DFT results

Within PBEsol on HSE06 geometries, boron in an interstitial position (B_i) in zinc-blende Si0.5Ge0.5 (F-43m, #216) (an ordered alloy, charge 0, spin 1/2, about Cs symmetry, nucleus: Ge with 1 B at 1.98 Å and 2 Si at 2.32 Å, with the most spin) (remark: this charge is never the stable one; the isotropic part lacks core polarization) is found to have an isotropic ⁷³Ge hyperfine coupling a of -44.9 MHz and an axial ⁷³Ge hyperfine coupling b (A∥ = a + 2b) of -16.5 MHz.